Computed values

Formula, System, Theory, Remark, Result
thermal atomic layer deposition of iridium on the Ir(100) surface from CpIr(η4-C4H6) followed by H2O, "doses: 10 Pa for 2 s then 100 Pa for 10 s, with 5 s purges", a mean-field microkinetic model on optB88-vdW//rev-vdW-DF2 (worse than guessing on published processes), "this model missed its lab check; the model has no sink for the precursor's carbon, so any that stays limits growth; no growth of Ir; that may be false, as this functional puts deposition too far uphill", net growth per cycle (GPC) of Ir at 200 °C 0.054 atoms/nm²
C-type dysprosium oxide, "Pt at the Dy position, on the 24d site with 6 O neighbours at a mean 2.28 Å, with the pure elements as reservoirs", r2SCAN with HSE06 band edges, the guest's 4f shell is frozen; not checked against measurements, formation energy for EF in the middle of the band gap 9.73 eV; q minimizing the formation energy E_f(q) at EF = Eg/2 above the VBM -1 e